First-principles data

crystal	symmetry	system	theory	κ_L along c at room temperature (HSE06, phonon BTE) [W/mK]
Be5Si2N6	C222, orthorhombic	temperature: 300	HSE06	105.19